compound, symmetry, case, method, a_iso(¹⁷O) [MHz], ¹⁷O dipolar hyperfine coupling T (A∥ = a_iso + 2T) [MHz], ¹⁷O quadrupole coupling constant [MHz], local spin population from Voronoi analysis [electrons]
alpha-quartz SiO2, P3221, "C on Si's site, charge +1, spin 1/2, about C1 symmetry, nucleus: O with 1 Si at 1.66 Å, with the most spin", DD-PBE0 on HSE06 geometries, -49.3, -137, -16.2, 0.953